DFT results

With r²SCAN + T-matrix, we obtain for a manganese dopant on a carbon site in 3C-SiC (space group F4̄3m) (charge +2, 3 unpaired electrons, Mn relaxed off the site, like an interstitial beside a vacancy) (remark: not checked against measurements; the defect's scattering is probably a little low; a weak resonance can come from the cell's size; leaves out scattering by the defect's spin or reorientation) a frequency of resonant phonon scattering of 3.9 THz.